Computed values

Co$_{2}$Ir (I4/mmm, tetragonal), at a pressure of 5 GPa by DFT-PBEsol → average volume per atom 11.5 Å3/atom